Simulation summary

Task: estimate the r2SCAN result for a Ga atom (bonded to 4 O; 3.90 Å from the defect) at interstitial H (charge -1; as a hydroxyl; nearest metals Zn at 2.5 Å, Zn at 2.6 Å, Ga at 2.7 Å, Zn at 2.8 Å and Ga at 3.2 Å) in amorphous InGaZnO$_4$ generated with a cooling rate of 3 K/ps (remark: such values missed their lab check; a learned potential made the glass; metals trap two of the electrons, and in HSE06 such forms are almost never as stable as charge +1; includes a lasting rearrangement of the glass).
Answer: ⁷¹Ga quadrupole coupling constant (C_Q) 16.1 MHz and EFG asymmetry parameter η 0.64